Computed values

Calculations on ordered Hg₀.₅Zn₀.₅S (P6₃mc, #186) ([11̄00], [0001] shear strain component = +6.75%) with HSE06@PBE yield a calculated direct band gap of 1.373 eV.

With GGA-PBEsol, we obtain for ordered Mg₀.₅Cd₀.₅S (P3m1, #156) a minimum optical phonon frequency ω_min at the Γ point (imaginary modes negative) of 59.70 cm⁻¹, a one-third of the trace of the high-frequency dielectric tensor of 5.027 and an isotropically averaged refractive index n(λ → ∞) of 2.242.